LDA (VWN) predicts that NbCoNiSi2 in F222 has a magnetization M of 0.00 μ_B/atom.
PBEsol+DMFT gives monoclinic Zr<sub>2</sub>TiS<sub>3</sub>H<sub>3</sub>I<sub>3</sub> in No. 8 (using the Zr<sub>2</sub>TiS<sub>3</sub>H<sub>3</sub>Br<sub>3</sub> cell parameters) a largest persistent d-electron local moment in the paramagnet of 0.044 μB and a largest instantaneous d-shell moment m<sub>inst</sub> of 1.521 μB.
r2SCAN+D3(BJ) predicts that orthorhombic Ca<sub>3</sub>MgO<sub>4</sub> in No. 65 (under uniaxial strain of -0.8% in the [001] direction) has a volume per atom of 12.5 A^3/atom.
DFT (PBEsol) gives orthorhombic sodium tetraselenophosphate in No. 31 (remark: without LO-TO splitting) a top zone-centre optical mode of 438 cm-1.
DFT (r2SCAN) gives orthorhombic InGa<sub>3</sub>SbAs<sub>3</sub> in No. 38 a distance from gallium to the furthest atom in its first coordination sphere of 2.646 Å.
DFT (r2SCAN) predicts that triclinic Ca<sub>6</sub>AlGa<sub>3</sub>As<sub>8</sub> in No. 1 has a hole effective mass (harmonic mean over directions) of 0.257 m_e, a highest zone-center phonon frequency of the computed cell of 344.2 cm-1 and an alloy formation enthalpy from the C2/c parent compounds Ca<sub>3</sub>Al<sub>2</sub>As<sub>4</sub> and Ca<sub>3</sub>Ga<sub>2</sub>As<sub>4</sub> of 0.189 meV per atom.
HSE06+D3(BJ) gives monoclinic PtNiTe<sub>4</sub> in No. 10 (remark: without LO-TO splitting) a top zone-centre optical mode of 239 cm-1.
DFT (r2SCAN) gives tetragonal RhCuGa<sub>2</sub> in No. 119 a formation energy per atom of -0.40 eV atom⁻¹.
PBEsol+SOC gives cubic PtAlSi in No. 216 a formation energy per atom of -0.76 eV atom⁻¹.
HSE06+D3 gives solid hydrogen peroxide (HO) in P41212 (+0.8% biaxial strain in the (110) plane) a lowest Γ-point phonon frequency excluding acoustic modes (imaginary reported as negative) of 89.04 cm-1.
rVV10 predicts that rhombohedral GeSc<sub>2</sub>Te<sub>4</sub> in No. 166 (+1% biaxial strain parallel to (0001)) has an E(ε) − E(0) of 1.451 meV per atom and a mean in-plane stress σ<sub>∥</sub> (positive = tensile) of 0.765 GPa.
MACE-MPA-0 (machine-learned potential) gives tetragonal SrNbNO<sub>2</sub> in No. 99 (remark: doubtful: it relaxed to a cell whose proportions differ from the given one's by over 8%) a volume per atom of 14.1 A^3/atom.
HISS+SOC predicts that Co2TaSi2 in I4/mmm has a calculated bandgap of 0.00 eV.
r2SCAN+SOC gives Ag2GeSn in P4/mmm a DOS within ~0.2 eV of E<sub>F</sub> of 0.345 states/eV per atom.
DFT (PBEsol) predicts that zinc-blende magnesium selenide in No. 216 has a calculated bandgap of 2.52 eV. In experiments on it, the band gap is 4.0 eV (zincblende).
DFT (PBEsol) gives K2VMnF6 in Fm-3m a calculated bandgap of 0.83 eV.
r2SCANh predicts that monoclinic InAl<sub>3</sub>Sb<sub>2</sub>As<sub>2</sub> in No. 8 (+1.6% biaxial strain in (010), no Poisson relaxation) has a calculated bandgap of 0.61 eV.
DFT-LDA predicts that tetragonal iron diantimonide in No. 140 (using the FeBi<sub>2</sub> cell parameters) has a magnetization M of 0.82 μ_B/atom.
mTASK gives LiAl2S3I in Cm (remark: doubtful) a hole effective mass (harmonic mean over directions) of 0.788 m_e.
DFT (r2SCAN) gives hexagonal ZrTiSi in No. 189 a formation energy per atom of -0.85 eV atom⁻¹.
DFT (PBEsol) predicts that rhombohedral YInCO in No. 166 (remark: without LO-TO splitting) has a top zone-centre optical mode of 576 cm-1.
DFT (r2SCAN) gives tetragonal YTiNbIr<sub>2</sub> in No. 119 a calculated bandgap of 0.00 eV.
DFT (r2SCAN) predicts that tetragonal Li<sub>7</sub>O<sub>2</sub>Cl<sub>3</sub> in No. 139 (under 3 GPa) has a lowest Γ-point phonon frequency excluding acoustic modes (imaginary reported as negative) of 114.6 cm-1, a mean electronic dielectric constant ε<sub>∞</sub> of 2.962, a n<sub>avg</sub> (long-wavelength limit, mean over directions) of 1.721 and a birefringence (n<sub>e</sub> − n<sub>o</sub>) of -0.003.
HISS predicts that orthorhombic Ca<sub>3</sub>Cu<sub>2</sub> in No. 71 (remark: doubtful: it relaxed to a cell whose proportions differ from the given one's by over 8%) has a calculated bandgap of 0.00 eV.